MS0 predicts that orthorhombic GeSn₂SiO₈ [Cmm2, orthorhombic] has a hole effective mass m_h* harmonically averaged over directions of 1.519 m_0. PBEsol gives tetragonal KAs₃ [I4/mcm, tetragonal] (remark: doubtful) an average nearest-neighbour interatomic distance of 2.557 Å, a lattice parameter a of 7.446 Å, a lattice constant c of 8.988 Å and an As-site bond distance averaged over the first neighbor shell of 2.249 Å. PBEsol gives monoclinic NbRb₂CsSe₃Te [Cm, monoclinic] (+1% uniaxial strain along [010]) (remark: without LO-TO splitting) a highest-frequency Γ mode without LO–TO splitting of 317 cm⁻¹. PBEsol gives orthorhombic CuKS [Cmcm, orthorhombic] a cell volume per atom of 30.1 Å3/atom. PET-MAD-S 1.6 (machine-learned potential) gives tetragonal ordered Cs₁.₅Rb₀.₅Se [P4̄m2, tetragonal] a cell volume per atom of 48.7 Å3/atom. MACE-MPA-0 (machine-learned potential) gives cubic BiLi₂IO₆ [Fm3̄m, cubic] a cell volume per atom of 14.6 Å3/atom. PET-OMat-S (machine-learned potential) gives tetragonal RbCs₃N₆Br₂ [P4, tetragonal] a cell volume per atom of 28.3 Å3/atom. HSE06 gives YPb [Cmcm] a lowest zone-center optical phonon frequency (negative if imaginary) of 41.74 cm⁻¹. HSE06 predicts that rhombohedral VScN₂ [R3̄m, rhombohedral] has a calculated band-gap energy of 0.00 eV. HSE06 gives orthorhombic GaAuZr₂ [Pmmm, orthorhombic] an aggregate shear-wave velocity V_S of 2.398 km/s and a Debye temperature from elastic constants of 298.7 K. optB86b-vdW gives tetragonal ZnAg₂Cu₂ [I4/mmm, tetragonal] a cell volume per atom of 14.3 Å3/atom. HSE06 gives tetragonal ZrS [P4/nmm, tetragonal] (+2% biaxial strain in the (001) plane) an average DOS within approximately ±0.2 eV of the Fermi level of 0.520 states/eV per atom and a mean in-plane normal stress in the tension-positive convention of 4.273 GPa. HSE06 gives LiMn3S4F2 [P-3m1] (+1% uniaxial strain along [11-20]) an average DOS within approximately ±0.2 eV of the Fermi level of 0.135 states/eV per atom, a DOS spin polarization near E_F of 100 % and a maximum site-projected spin moment of 4.276 Bohr magnetons. r2SCAN gives tetragonal YBaNO [P4/mmm, tetragonal] a cell volume per atom of 18.1 Å3/atom. r2SCAN gives tetragonal Ca₂OPo [P4/nmm, tetragonal] a formation energy from the elements of -2.40 eV/atom. WC gives cubic NiRhP [F4̄3m, cubic] (on the lattice of CuNiP) an average DOS within approximately ±0.2 eV of the Fermi level of 0.501 states/eV per atom, an average electron speed at the Fermi level of 4.658 10⁵ m/s and a maximum site-projected spin moment of 0.000 Bohr magnetons.